Calculated properties

At the rev-vdW-DF2 level, the band of the C-C stretch of CH3 bonded to C (mixed with the torsion of OH bonded to Si; the lower in wavenumber of 2 such; one mode per cell) at the reacting site after the step O-HfCl3* + tBuOH → O-HfCl2(OtBu)* + HCl (earlier: HfCl4 binds at O-H and loses Cl as HCl) on α-cristobalite SiO2(101) with 4.9 single silanols per nm² (1.6 nm² cell) (remark: the product may have lower forms) shows a mean length of the stretching bonds of 1.528 Å.